{"formula": "Mo(HI)NI(ads) on β-Mo2N(001) (Mo/N-term.)", "xc": "rev-vdW-DF2", "remark": "this method missed its lab check; some starts fell apart, so it may be short-lived", "formation energy (against Mo(s), HI(g), NH3(g) and H2(g)) [eV]": -1.59}
{"formula": "C2 adsorbed on the Ir(100) surface", "xc": "rev-vdW-DF2", "remark": "this method missed its lab check", "formation energy (against CH4(g) and H2(g)) [eV]": 3.02}
{"formula": "Si monovacancy near the interface between Si3N4 and Si(001)", "case": "in Si, 9.3 Å from interface 1, site coordinated by 4 Si, EF at the Si VBM, chemical potential referenced to Si", "xc": "HISS", "remark": "one site in one model; a nearby site is lower; a lower state of another sort isn't counted; not checked against measurements", "formation energy (charge 0) [eV]": 4.74}
{"formula": "W vacancy near the amorphous HfO2/monolayer WSe2 interface", "case": "3.2 Å into the monolayer WSe2 from interface 1, at a site bonded to 6 Se, Fermi level at the VBM of monolayer WSe2, against bcc W", "xc": "HISS", "remark": "one site in one model; the carrier is trapped on other atoms nearby; not converged with the cell's size; a broken-symmetry spin state; a hybrid's energy for a metal is a doubtful reference; not checked against measurements", "formation energy (charge -4) [eV]": 9.02}
{"formula": "Zr(CH3)Cl3 on Al-terminated D0₂₃-ZrAl3(110)", "xc": "rev-vdW-DF2", "remark": "this method missed its lab check", "formation energy (against Zr(s), CH4(g), HCl(g) and H2(g)) [eV]": -5.85}
{"formula": "N dopant at the O site of amorphous In-Ga-O with cation ratio In:Ga = 1:5", "case": "O site, d(Ga–O) = 1.84, 1.85, 2.14 Å in the defect-free cell, EF = E_CBM, chemical potentials from ½N2 and ½O2", "xc": "DD-PBE0", "remark": "a learned potential made the glass; not checked against measurements, and a related check on crystals missed; one site in one model", "formation energy (charge +1) [eV]": 5.98, "formation energy (charge -1) [eV]": 3.26}
{"formula": "O vacancy near the interface of orthorhombic HfO2(100) on amorphous Al2O3", "case": "2.8 Å into the orthorhombic HfO2 from interface 2, at a site bonded to 4 Hf, Fermi level at the VBM of orthorhombic HfO2, against O2 molecules", "xc": "HSE06 hybrid DFT", "remark": "one site in one model; a nearby site is lower; a lower state of another sort isn't counted; not checked against measurements", "formation energy (charge +2) [eV]": -1.34}
{"formula": "Rh(CH2CHCH2)2 on N-precovered Rh(111) (3.8 N/nm²)", "case": "supercell area of 1.57 nm²", "xc": "rev-vdW-DF2", "remark": "this method missed its lab check on clean surfaces", "formation energy (against Rh(s), CH4(g) and H2(g)) [eV]": 5.16}
{"formula": "chlorine interstitial defect in amorphous In-Ga-Zn oxide of metal composition In:Ga:Zn = 2:1:1", "case": "at a site where it relaxes in charge state -1 to a chloride ion with one Cl–Zn bond of 2.30 Å and two Cl–In bonds of 2.74 and 2.85 Å, Fermi level at the CBM, relative to ½Cl2", "xc": "HSE06 hybrid DFT", "remark": "a learned potential made the glass; not checked against measurements; one site in one model; includes a lasting rearrangement of the glass", "formation energy (charge -1) [eV]": -1.31}
{"formula": "N_O near the SiO2/Al0.25Ga0.75N polar-face interfaces", "case": "5.5 Å into the amorphous SiO2 from interface 2, the N face, (000-1), of Al0.25Ga0.75N against SiO2, at a site bonded to 2 Si, Fermi level at the VBM of Al0.25Ga0.75N, against N2 molecules and O2 molecules", "xc": "HISS", "remark": "one site in one model; not converged with the cell's size; an unsure charge correction; not checked against measurements", "formation energy (charge +3) [eV]": 0.44}
{"formula": "Si monovacancy near the interface between Al2O3 and Si(001)", "case": "4.6 Å into the Si from interface 2, the lower (001) face of Si against Al2O3, at a site bonded to 4 Si, Fermi level at the VBM of Si, against Si", "xc": "HISS", "remark": "one site in one model; a nearby site is lower; a lower state of another sort isn't counted; not checked against measurements", "formation energy (charge -1) [eV]": 5.18}
{"formula": "CHOH(ads) on Ru(0001) with an initial acetylacetonate coverage of 2.5 per nm²", "case": "1.59 nm² cell, acac: acetylacetonate", "xc": "rev-vdW-DF2", "remark": "this method missed its lab check on clean surfaces", "formation energy (against CH4(g), H2O(g) and H2(g)) [eV]": 1.21}
{"formula": "cyclo-CCCCHCHCH adsorbed on the Si/Ti-terminated Ti5Si3(0001) surface", "xc": "RPBE//rev-vdW-DF2", "remark": "the same calculation in rev-vdW-DF2 missed its lab check; the program warned about an electronic state", "formation energy (against CH4(g) and H2(g)) [eV]": 7.51}
{"formula": "H adatom on Al/Co-terminated CoAl(110) pre-dosed with N(CH3)2 at 3.3 nm⁻²", "case": "supercell area of 0.91 nm²", "xc": "r²SCAN+rVV10//rev-vdW-DF2", "remark": "the same calculation in rev-vdW-DF2 missed its lab check on clean surfaces; the slab's lower magnetic state isn't used", "formation energy (against H2(g)) [eV]": -0.90, "change in adsorption energy from the clean surface (positive if weaker) [eV]": -0.05}
{"formula": "V_Ga near the interface of Si3N4 on the polar faces of Al0.25Ga0.75N", "case": "5.8 Å into the Al0.25Ga0.75N from interface 1, the metal face, (0001), of Al0.25Ga0.75N against Si3N4, at a site bonded to 4 N, Fermi level at the VBM of Al0.25Ga0.75N, against α-Ga", "xc": "HISS", "remark": "one site in one model; a hybrid's energy for a metal is a doubtful reference; not checked against measurements", "formation energy (charge 0) [eV]": 8.11, "formation energy (charge -1) [eV]": 10.00, "formation energy (charge -2) [eV]": 12.47, "formation energy (charge -3) [eV]": 15.43}
{"formula": "Hf(NH2)F2(ads) on HfN(100) with Hf/N termination", "xc": "rev-vdW-DF2", "remark": "this method missed its lab check", "formation energy (against Hf(s), HF(g), NH3(g) and H2(g)) [eV]": -5.88}
{"formula": "oxygen vacancy in amorphous In–Mg–O (In:Mg = 5:1)", "case": "averaged over sites, Fermi level at EC, chemical potential from ½O2", "xc": "r2SCAN meta-GGA", "remark": "a learned potential made the glass; not checked against measurements", "formation energy (charge +2) [eV]": 2.20}
{"formula": "atomic H adsorbed on Mo(321) precovered with 3.6 N(CH3)2 per nm²", "case": "1.11 nm² cell", "xc": "RPBE//rev-vdW-DF2", "remark": "the same calculation in rev-vdW-DF2 missed its lab check on clean surfaces", "formation energy (against H2(g)) [eV]": -0.67, "change in adsorption energy from the clean surface (positive if weaker) [eV]": 0.01}
{"formula": "NH adspecies on the Al termination of NiAl(100)", "xc": "RPBE//rev-vdW-DF2", "remark": "the same calculation in rev-vdW-DF2 missed its lab check", "formation energy (against NH3(g) and H2(g)) [eV]": -0.52}
{"formula": "N dopant at the O site of amorphous Ga-Zn-O with cation ratio Ga:Zn = 5:1", "case": "mean across sites, EF at CBM, reservoirs ½N2 and ½O2", "xc": "DD-PBE0", "remark": "a learned potential made the glass; not checked against measurements, and a related check on crystals missed; a single hole may be bound too weakly", "formation energy (charge 0) [eV]": 4.66}
{"formula": "hydrogen interstitial defect in amorphous In-Sn-Zn oxide of metal composition In:Sn:Zn = 4:1:1", "case": "averaged over sites, Fermi level at EC, chemical potential from ½H2", "xc": "HSE06 hybrid DFT", "remark": "a learned potential made the glass; not checked against measurements", "formation energy (charge +1) [eV]": -1.18, "formation energy (charge -1, counting only the hydride at -1) [eV]": 1.57}
{"formula": "SiHI2 adsorbed on Si-terminated C54-TiSi2(111) precovered with 1.7 C6H6 per nm²", "case": "1.82 nm² cell", "xc": "RPBE//rev-vdW-DF2", "remark": "the same calculation in rev-vdW-DF2 missed its lab check on clean surfaces", "formation energy (against HI(g), SiH4(g) and H2(g)) [eV]": -1.45}
{"formula": "TaCp2 adsorbed on N-terminated ε-TaN(10-11)", "xc": "RPBE//rev-vdW-DF2", "remark": "the same calculation in rev-vdW-DF2 missed its lab check", "formation energy (against Ta(s), CH4(g) and H2(g)) [eV]": 11.27}
{"formula": "RuAl", "sg": "Pm-3m", "case": "neutral Ru vacancy", "xc": "optB86b-vdW on r²SCAN geometries", "remark": "not checked against measurements", "formation energy (against bulk Ru) [eV]": 1.69}